crystal; symmetry; case; functional; remark; result
Pd₅Se₈; I4̄m2, No. 119; neutral Pd on the Se site (3-fold site), calculated in a cell of 26 atoms; r2SCAN; -; "mean radial displacement of the defect's first coordination shell (positive outward) -0.055 Å; largest displacement magnitude among host-lattice atoms 0.177 Å"
Y3AgIn5; P31m; neutral In vacancy (9-fold site), 27-atom cell; r2SCAN+SOC; -; near-Fermi-level density of states (DOS, window half-width ≈ 0.4 eV) 0.435 states/eV per atom
CsRb2Ag3As2; R-3m; -; WC; -; volume 29.5 Å3/atom
ScAg₂CoF₇; Imma, No. 74; -; HSE06; not the ground state; maximum local spin moment 2.784 μB
Mg₆PtIn₂; P31m, No. 157; Ag-for-In substitution, 1 in every 12 substituted; PET-OMAD-S (machine-learned potential); -; substitutional energy 0.00 eV
CdZn₇S₆Te₂; Cm, No. 8; -; DSH; -; "calculated largest gap near EF 2.180 eV; calculated gap between the highest occupied and lowest unoccupied levels 2.180 eV"
Sc2ZrNiCu2AlGa2; Amm2; -; LDA; -; near-Fermi-level density of states (DOS, window half-width ≈ 0.4 eV) 0.700 states/eV per atom
Ta₄CdRh₁₁; P4/mmm, No. 123; intermediate pair; r2SCAN; -; near-Fermi-level density of states (DOS, window half-width ≈ 0.4 eV) 0.568 states/eV per atom
Nb5Se4; I4/m; Ti substituting for Nb (7-fold site), 1 in 15; WC; -; near-Fermi-level density of states (DOS, window half-width ≈ 0.4 eV) 0.559 states/eV per atom
Ca5InSi2; Fmmm; neutral Ca vacancy (14-fold site), 32-atom cell, from the pure elements; PBEsol; -; formation enthalpy 1.98 eV
Ta2Mo3CrC6; P3m1; -; r2SCAN+SOC; -; near-Fermi-level density of states (DOS, window half-width ≈ 0.4 eV) 0.424 states/eV per atom
Ag₄Zn; C2/m, No. 12; -; MACE-MPA-0 (machine-learned potential); -; formation energy from the elements -0.02 eV atom⁻¹
Zr₅AlSb₃; P6₃/mcm, No. 193; Sn-for-Al substitution, 1 in every 4 substituted; vdW-DF2; doubtful: it includes the strain energy of another functional's geometry; substitutional energy 0.83 eV
Ba2F2BrI; P4mm; neutral Ba vacancy (site 1 of 2), 24-atom cell; LDA; doubtful: the run may have ended in a false, metastable or unconverged electronic or spin state; "total spin magnetic moment of the cell 0.000 μB; maximum local spin moment 0.000 μB"
SrZn3Ga; I4mm; Ge substituting for Ga, 1 in 5; PBEsol; -; near-Fermi-level density of states (DOS, window half-width ≈ 0.4 eV) 0.411 states/eV per atom
La5NO2Se4; C2/m; -; PBEsol; -; volume 23.0 Å3/atom
Ti₅Se₈; C2/m, No. 12; neutral Se vacancy defect (site 1 of 3), Se-rich limit, 26-atom supercell; r2SCAN; -; formation enthalpy 3.53 eV
Pd2InAl; -; (110) film, about 9 Å thick, with Hf for the outermost Al; LDA; -; calculated E_gap 0.00 eV
SrTe₂; I4/mcm, No. 140; (100) slab, 10.4 Å thick film; HSE06; -; "average nearest-neighbor distance 2.976 Å; vertical distance between the film's topmost and bottommost nuclei 9.191 Å; shortest nearest-neighbor distance 2.762 Å"
Ga₃Al₃P₄As₂; Cm, No. 8; -; HSE06; -; "calculated largest gap near EF 2.122 eV; calculated gap between the highest occupied and lowest unoccupied levels 2.122 eV"
CsRb2MgBr5; Immm; neutral Br vacancy (next to 2 Mg), 36-atom cell; optB88-vdW; -; "calculated largest gap near EF 3.095 eV; calculated gap between the highest occupied and lowest unoccupied levels 0.000 eV"
Mg₅P₈; C2/m, No. 12; Na-for-Mg substitution (site 3 of 3), 1 in every 20 substituted; mBEEF; doubtful: it includes the strain energy of another functional's geometry; substitutional energy 1.25 eV
Co₄NiCu; P3m1, No. 156; (112̄0) slab, 6.1 Å thick film; MACE-MPA-0 (machine-learned potential); -; surface energy per unit area 2.35 J/m²
SrMnZrN₃; P2₁/m, No. 11; (110) slab, 9.0 Å thick film; PBEsol+DMFT; -; "maximum long-time d-shell magnetic moment in the paramagnetic phase 2.101 μB; largest unscreened (instantaneous) d-shell local moment 2.704 μB"